First-principles data

With GGA-PBEsol, we obtain for the band of the umbrella of CH3 bonded to O (one mode per cell) at the reacting site before the step OMe* + H* → MeOH (earlier: MeOH dissociates at a bond to H) on bare Ir(111) (1.0 nm² cell) (remark: such values missed their lab check in r2SCAN+rVV10) a harmonic vibrational frequency of 1336 cm⁻¹.
Calculations on a C–Ge defect pair (C_i–Ge_C) in diamond (C) (charge -1, spin 1/2, about Cs symmetry, nucleus: C with 4 C at 1.44 to 1.58 Å, 2.22 Å from the atom with the most spin, mean of 2 alike) with HSE yield a principal ¹³C hyperfine coupling constant of smallest magnitude of 62.1 MHz, a middle principal component of the carbon-13 HFC tensor (ordered by magnitude) of 63.3 MHz, an A(¹³C) principal value (largest in magnitude) of 78.7 MHz and a core contribution to A_iso(¹³C) of -3.77 MHz.
Calculations on a H–C defect pair (H_i–C_N) in h-BN (at the measured lattice, charge -1, spin 1/2, about C3v symmetry, nucleus: B with 3 N at 1.45 Å, 3.32 Å from the atom with the most spin, mean of 3 alike) with HSE (remark: this charge is never the stable one; in a test radical the isotropic part was over 25% off the all-electron value) yield an a_iso(¹¹B) of 2.12 MHz and a dipolar hyperfine coupling T of ¹¹B (A∥ = a_iso + 2T) of 1.51 MHz.
With r2SCAN with semicore states, we obtain for an In atom (bonded to 5 O at 2.04 to 2.24 Å) in amorphous In-Ga oxide (In:Ga = 2:1) (defect-free, quenched sample 3) (remark: such values missed their lab check, which had only other elements; a learned potential made the glass) a ¹¹⁵In quadrupolar coupling constant C_Q of -177 MHz.